{"formula": "bare TiN (100) substrate", "case": "surface Ti atom (bonded to 5 N, and to O of the adsorbate; 0.1 Å below the adsorbate-free surface's top heavy atom; one of 2 alike) beside intact adsorbed acetylacetone (enol), adsorbate coverage of 0.86 per nm²", "xc": "r2SCAN on r2SCAN+rVV10 geometries", "ground-state Bader charge of Ti [e]": 1.92, "net Bader charge of the core-ionized titanium atom, core-hole charge included [e]": 1.54, "max–min spread in initial-state Ti 2p3/2 chemical shifts among like atoms [eV]": 0.23}